{"compound": "HfGa2-type Al2Ti", "system": "Cr-for-Al substitution (next to 8 Al and 4 Ti), 1-in-16 replacement", "method": "HSEsol", "average DOS within approximately ±0.4 eV of the Fermi level [states/eV per atom]": 0.355}
{"compound": "Al2InIr3", "space_group": "P4/mmm, No. 123", "system": "neutral Ir on the Al site, 24-atom supercell, elemental reference states", "method": "BLYP", "remark": "doubtful: it includes the strain energy of another functional's geometry", "formation energy E_f [eV]": 3.70}